| Crystal | Space group | Case | Functional | Result |
|---|---|---|---|---|
| BaAu2SnS4 | I222 | Cl substituting for S, 1 in 16 | MACE-MPA-0 (machine-learned potential) | ΔE_sub -0.3 eV |
| Pt4Ag intermetallic | C2/m, No. 12 | (001) facet, 6.0-Å-thick slab | DFT (PBEsol) | average DOS within approximately ±0.2 eV of the Fermi level 1.460 states/eV per atom |
| cobalt copper fluoride CoCuF6 | C2/m, No. 12 | Ag replacing Cu, 1 out of 4 | DFT (r2SCAN) | largest atomic spin magnetic moment 3.205 Bohr magnetons |
| ordered In0.25Ga0.5Al0.25Sb | P-4m2, No. 115 | - | DFT (r2SCAN) | unit cell dimension a 4.418 Å; unit-cell parameter c 12.51 Å |